Simulation summary

At the transition-state theory with Eckart tunneling on r2SCAN-D4//ωB97X-D3(BJ) level, WO2Cl2 + H2S → WO(OH)(SH)Cl2 (addition, gas phase) (remark: not checked against measurements; may be far slower at low pressure) shows a log10 of the rate constant in cm³ molecule⁻¹ s⁻¹ (100 °C, high-pressure limit) of -20.5, a log10 of the rate constant in cm³ molecule⁻¹ s⁻¹ (200 °C, high-pressure limit) of -19.2, a log10 of the rate constant in cm³ molecule⁻¹ s⁻¹ (300 °C, high-pressure limit) of -18.2 and a log10 of the rate constant in cm³ molecule⁻¹ s⁻¹ (400 °C, high-pressure limit) of -17.5. According to r2SCAN with half a core hole, an O atom (neighbours Ga at 1.80 Å (which has 4 O), In at 2.06 Å (5 O), Zn at 2.19 Å (5 O)) in amorphous InGaZnO4 of low density (5.24 g/cm³) (defect-free, quenched sample 5, 1 eV broadening, energy scale calibrated to ZnO's measured peak) (remark: not checked against measurements; a learned potential made the glass) has a peak cross-section of the O K-edge absorption (1st of 3 peaks) of 0.92 Mb, a peak cross-section of the O K-edge absorption (2nd of 3 peaks) of 0.98 Mb and a peak cross-section of the O K-edge absorption (3rd of 3 peaks) of 0.56 Mb. According to r2SCAN meta-GGA, an O atom (bonded to 2 In, 1 Ga and 1 Zn; 3.35 Å from the defect) at interstitial H (charge -1; as a hydroxyl; nearest metals In at 2.7 Å, Zn at 2.7 Å, Zn at 2.7 Å, Ga at 2.9 Å and Zn at 3.0 Å) in In-Ga-Zn oxide (amorphous, 2:1:2 metal atomic ratio) (remark: such values missed their lab check; a learned potential made the glass; metals trap two of the electrons, and in HSE06 such forms are almost never as stable as charge +1; includes a lasting rearrangement of the glass) has a quadrupole coupling C_Q of ¹⁷O of -3.09 MHz and a field-gradient asymmetry η of 0.23. At the ωB97M-V/SMD//B3LYP-D4 with 12 explicit outer waters plus a DLPNO-CCSD(T) correction found without them level, the aqueous equilibrium [Pb(H2PO4)(H2O)4]⁺ + H2PO4⁻ ⇌ [Pb(H2PO4)2(H2O)3] + H2O (ligand, in any protonation state: phosphate) (remark: the same calculation in ωB97M-V/SMD missed its lab check; the method's mean absolute error on like measurements is 2.3 log units) shows a log10 of the binding constant at 25 °C of 2.3.